{"formula": "HCHO on the (111) face of iridium precovered by N,N′-dimethylacetamidinate at 2.5 per nm²", "case": "1.61 nm² cell, Me-amd: N,N'-dimethylacetamidinate", "xc": "rev-vdW-DF2", "shortest bond from adsorbate C to surface Ir [Å]": 2.13, "shortest bond from adsorbate O to surface Ir [Å]": 2.03, "longest C-H bond length within the adsorbate [Å]": 1.11, "C-O bond length within the adsorbate [Å]": 1.40}